When the second intermediate in the aqueous cleavage of the Si-Si bond of SiH(SiH3)2-SiH3 (a cluster model of silicon) by OH⁻ (4 further explicit waters, etchant at 1 mol/L, associative path; at this point: with the bond broken and a new group on the center) is calculated with B3LYP-D4/C-PCM, the Si–Si_LG distance (LG: leaving group) is 4.131 Å, the Si–O bond distance (new bond) is 1.670 Å and the ∠(new ligand–central atom–leaving group) is 45 °.
We ran B3LYP-D4/C-PCM on the transition state in the aqueous cleavage of the Si-Si bond of SiH(SiH3)2-SiH3 (a cluster model of silicon) by HF (6 further explicit waters, etchant at 1 mol/L, direct path with no adduct; at this point: Si-F forms, Si-Si breaks and H transfer) and found that its Si–Si_LG distance (LG: leaving group) is 3.524 Å, its modulus of the imaginary frequency ω_i is 185 cm⁻¹, its interatomic distance r(Si-F) for the developing bond is 1.680 Å and its ∠(forming bond, bond to LG) is 175 °.
When the first intermediate of Si-Si bond rupture in the silicon model cluster SiH(OH)2-SiH3 by NH2O⁻ in water (3 further explicit waters, etchant at 1 mol/L, associative path; at this point: adduct) is calculated with B3LYP-D4/C-PCM, the Si–Si_LG distance (LG: leaving group) is 2.369 Å.
When the second transition state in the aqueous cleavage of the Si-Si bond of SiH(SiH3)F-SiH3 (a cluster model of silicon) by OH⁻ with N(CH3)4⁺ (3 further explicit waters, etchant at 1 mol/L, its parts already together, associative path; at this point: Si-Si breaks and H transfer) is calculated with B3LYP-D4/C-PCM, the Si–Si_LG distance (LG: leaving group) is 3.681 Å and the modulus of the imaginary frequency ω_i is 36 cm⁻¹.
When the intermediate in the aqueous cleavage of the Si-Si bond of Si(OH)2-Si on an edge of a ten-atom cage cut from silicon and capped with H, as on a (100) face (a cluster model of silicon) by HF with H3O⁺ (3 further explicit waters, etchant at 1 mol/L, its parts already together, associative path; at this point: adduct) is calculated with B3LYP-D4/C-PCM, the Si–Si_LG distance (LG: leaving group) is 2.501 Å, the Si–F bond distance (new bond) is 1.757 Å and the ∠(new ligand–central atom–leaving group) is 175 °.
When the second transition state in the aqueous oxidation of the Si-Si bond of SiF-Si at a corner of a ten-atom cage cut from silicon and capped with H, as on a (111) face (a cluster model of silicon) by H2O2 with HCl (3 further explicit waters, etchant at 1 mol/L, its parts already together, multistep oxidation; at this point: Si-O forms, Si-Si breaks, O-O breaks and H transfer) is calculated with B3LYP-D4/C-PCM, the Si–Si_LG distance (LG: leaving group) is 2.518 Å and the modulus of the imaginary frequency ω_i is 303 cm⁻¹.
When the third transition state in the aqueous cleavage of the Si-Si bond of SiH(OSiH3)(SiH3)-SiH3 (a cluster model of silicon's native oxide) by water (helped by H3PO4) (3 further explicit waters, etchant at 1 mol/L, associative path; at this point: 2 H transfers) is calculated with B3LYP-D4/C-PCM, the Si–Si_LG distance (LG: leaving group) is 4.122 Å and the modulus of the imaginary frequency ω_i is 723 cm⁻¹.
When the second transition state in the aqueous oxidation of the Si-Si bond of SiH(OSiH3)(SiH3)-SiH3 (a cluster model of silicon's native oxide) by H2O2 with F⁻ (3 further explicit waters, etchant at 1 mol/L, its parts already together, multistep oxidation; at this point: Si-O forms, Si-Si breaks, O-O breaks and H transfer) is calculated with B3LYP-D4/C-PCM, the Si–Si_LG distance (LG: leaving group) is 2.428 Å and the modulus of the imaginary frequency ω_i is 361 cm⁻¹.
When the first TS in F⁻-mediated Si-Si bond cleavage of the silicon cluster Si(SiH3)(OH)2-SiH3 in water (4 further explicit waters, etchant at 1 mol/L, associative path; at this point: Si-F forms) is calculated with B3LYP-D4/C-PCM, the Si–Si_LG distance (LG: leaving group) is 2.347 Å, the modulus of the imaginary frequency ω_i is 34 cm⁻¹, the interatomic distance r(Si-F) for the developing bond is 2.438 Å and the ∠(forming bond, bond to LG) is 75 °.
We ran B3LYP-D4/C-PCM on the third transition state in the aqueous cleavage of the Si-Si bond of SiH(OH)2-SiH3 (a cluster model of silicon) by F⁻ with NH4⁺ (3 further explicit waters, etchant at 1 mol/L, its parts already together, associative path; at this point: H transfer) and found that its Si–Si_LG distance (LG: leaving group) is 4.152 Å and its modulus of the imaginary frequency ω_i is 664 cm⁻¹.
When the second intermediate in the aqueous cleavage of the Si-Si bond of Si(SiH3)F2-SiH3 (a cluster model of silicon) by OH⁻ (no further explicit waters, etchant at 1 mol/L, associative path; at this point: with the bond broken and a new group on the center) is calculated with B3LYP-D4/C-PCM, the Si–Si_LG distance (LG: leaving group) is 4.105 Å, the Si–O bond distance (new bond) is 1.607 Å and the ∠(new ligand–central atom–leaving group) is 45 °.
We ran B3LYP-D4/C-PCM on the first intermediate in the aqueous cleavage of the Si-Si bond of SiH(OH)2-SiH3 (a cluster model of silicon) by OH⁻ with N(CH3)4⁺ (3 further explicit waters, etchant at 1 mol/L, its parts already together, associative path; at this point: adduct) and found that its Si–Si_LG distance (LG: leaving group) is 2.367 Å.
We ran B3LYP-D4/C-PCM on the second transition state in the aqueous cleavage of the Si-Si bond of SiH(SiH3)2-SiH3 (a cluster model of silicon) by F⁻ (2 further explicit waters, etchant at 1 mol/L, associative path; at this point: Si-Si breaks) and found that its Si–Si_LG distance (LG: leaving group) is 4.124 Å and its modulus of the imaginary frequency ω_i is 60 cm⁻¹.
When the second intermediate in the aqueous cleavage of the Si-Si bond of Si(OH)3-SiF3 (a cluster model of silicon) by OH⁻ (3 further explicit waters, etchant at 1 mol/L, associative path; at this point: with the bond broken and a new group on the center) is calculated with B3LYP-D4/C-PCM, the Si–Si_LG distance (LG: leaving group) is 4.981 Å.
When the second intermediate in the aqueous cleavage of the Si-Si bond of Si(OH)3-Si(SiH3)2GeH3 (a cluster model of SiGe) by HF2⁻ (3 further explicit waters, etchant at 1 mol/L, associative path; at this point: with the bond broken and a new group on the center) is calculated with B3LYP-D4/C-PCM, the Si–Si_LG distance (LG: leaving group) is 4.169 Å, the Si–F bond distance (new bond) is 1.608 Å and the ∠(new ligand–central atom–leaving group) is 103 °.
When the first transition state in the aqueous cleavage of the Si-Si bond of Si(SiH3)2F-SiH3 (a cluster model of silicon) by OH⁻ with N(CH3)4⁺ (3 further explicit waters, etchant at 1 mol/L, its parts already together, associative path; at this point: Si-O forms and H transfer) is calculated with B3LYP-D4/C-PCM (remark: a structure keeps a stray imaginary mode), the Si–Si_LG distance (LG: leaving group) is 2.349 Å, the modulus of the imaginary frequency ω_i is 181 cm⁻¹, the interatomic distance r(Si-O) for the developing bond is 2.308 Å and the ∠(forming bond, bond to LG) is 81 °.